HSE06 on r2SCAN geometries run on amorphous gallium-zinc oxide (2:1 Ga:Zn), Zn atom (neighbours O at 2.01, 2.01, 2.01 and 2.01 Å; nearest metal Zn at 2.72 Å; 6.38 Å from the defect) at an O vacancy holding one H (charge 0; as H on metal; the missing O was bonded to 2 Ga and 1 Zn; nearest metals Ga at 1.8 Å, Ga at 1.9 Å, Zn at 3.3 Å, Ga at 3.3 Å and Ga at 3.3 Å) (remark: not checked against measurements; a learned potential made the glass; the structure isn't a minimum in HSE06; it may ionize in a larger cell; the isotropic part lacks core polarization; this form is never the stable one in HSE06) finished: Fermi contact term a_iso for ⁶⁷Zn = 23.3 MHz, zinc-67 principal hyperfine parameter A of smallest magnitude = 22.8 MHz, principal ⁶⁷Zn hyperfine coupling constant of intermediate magnitude = 22.9 MHz, ⁶⁷Zn hyperfine coupling A_zz (largest-magnitude principal value) = 24.2 MHz
HSE06 on r2SCAN geometries run on amorphous gallium-zinc oxide (1:5 Ga:Zn), Zn atom (neighbours O at 1.82, 1.87 and 2.02 Å; nearest metal Ga at 2.86 Å; 2.08 Å from the defect) at an O vacancy with one H 2.4 Å away (charge 0; as H on metal; the missing O was bonded to 1 Ga and 3 Zn; the metals nearest to the vacant site are Ga at 1.7 Å, Zn at 2.1 Å, Zn at 2.1 Å, Zn at 2.5 Å and Ga at 3.2 Å) (remark: not checked against measurements; a learned potential made the glass; the isotropic part lacks core polarization; this form is never the stable one in HSE06) finished: Fermi contact term a_iso for ⁶⁷Zn = -6.1 MHz, zinc-67 principal hyperfine parameter A of smallest magnitude = -0.3 MHz, principal ⁶⁷Zn hyperfine coupling constant of intermediate magnitude = -7.4 MHz, ⁶⁷Zn hyperfine coupling A_zz (largest-magnitude principal value) = -10.8 MHz
LAK on r2SCAN geometries run on amorphous gallium-zinc oxide (1:2 Ga:Zn), Zn atom (neighbours O at 1.92, 2.01 and 2.03 Å; nearest metal Zn at 2.80 Å; 1.88 Å from the defect) at an O vacancy with one H 2.9 Å away (charge 0; as H on metal; the missing O was bonded to 1 Ga and 3 Zn; the metals nearest to the vacant site are Zn at 1.7 Å, Zn at 1.9 Å, Ga at 3.4 Å, Zn at 3.4 Å and Ga at 3.6 Å) (remark: not checked against measurements; a learned potential made the glass; the isotropic part lacks core polarization; this form is never the stable one in HSE06) finished: Fermi contact term a_iso for ⁶⁷Zn = 285 MHz, zinc-67 principal hyperfine parameter A of smallest magnitude = 276 MHz, principal ⁶⁷Zn hyperfine coupling constant of intermediate magnitude = 277 MHz, ⁶⁷Zn hyperfine coupling A_zz (largest-magnitude principal value) = 303 MHz
DFT (r2SCAN) run on amorphous InGaZnO4 of low density (4.75 g/cm³), Zn atom (neighbours O at 1.90, 1.94, 2.01 and 2.04 Å; nearest metal In at 3.08 Å; 3.99 Å from the defect) at an O vacancy holding one H (charge 0; as H on metal; the missing O was bonded to 3 In; nearest metals In at 2.3 Å, In at 2.3 Å, In at 3.0 Å, Zn at 3.2 Å and Ga at 3.2 Å) (remark: not checked against measurements; a learned potential made the glass; the isotropic part lacks core polarization; this form is never the stable one in HSE06) finished: Fermi contact term a_iso for ⁶⁷Zn = 3.4 MHz, zinc-67 principal hyperfine parameter A of smallest magnitude = 2.4 MHz, principal ⁶⁷Zn hyperfine coupling constant of intermediate magnitude = 3.1 MHz, ⁶⁷Zn hyperfine coupling A_zz (largest-magnitude principal value) = 4.6 MHz